First-principles data

According to DFT (r2SCAN), the orthorhombic YIrGa (001) surface (space group Pnma, No. 62) (7.7 Å film) has a DOS near E$_F$ (about ±0.2 eV) of 0.825 states/eV per atom.
According to MEAM (force field), the monoclinic Fe$_3$Co$_2$Ni$_7$ (001) surface (space group C2, No. 5) (12.1 Å film) has a surface energy γ of 1.92 J/m^2.
According to optB88-vdW, the orthorhombic BaLaNO (100) surface (space group Pca2$_1$, No. 29) (3.7 Å film) has a theoretical VBM–CBM gap of 1.09 eV.
According to DFT (r2SCAN), a neutral O vacancy (next to 1 Cd, 1 Mg and 2 Zn) in MgCdZn4O6 (space group P3) (36-atom cell) has an average outward breathing displacement of the defect's nearest neighbours of -0.158 Å and a largest displacement of a host atom of 0.400 Å.
According to PET-OMat-S (machine-learned potential), monoclinic Pd$_5$Pt$_3$Te$_{12}$ (space group Pm, No. 6) has a shear sound speed (polycrystalline) of 1.502 km/s and an elastic Debye temperature θ$_D$ of 172.0 K.
At the DFT (PBEsol) level, a neutral interstitial H atom in rhombohedral GeCr$_2$VSe$_6$ (space group R3, No. 146) (40-atom cell) (remark: doubtful: the result may have an error that comes from the set-up or the analysis) shows a highest spin magnetic moment among all atomic sites of 2.804 μB.
At the AM05 level, a neutral interstitial Li atom in rhombohedral Y$_3$AlO$_6$ (space group R$\bar{3}$, No. 148) (40-atom cell) (remark: doubtful) shows a net magnetic moment of the simulation cell (spin only) of 0.400 μB and a highest spin magnetic moment among all atomic sites of 0.036 μB.
According to DFT (r2SCAN), the monoclinic Y$_3$Sc$_7$ (010) surface (space group C2/m, No. 12) (9.4 Å film) has a surface energy γ of 1.13 J/m^2.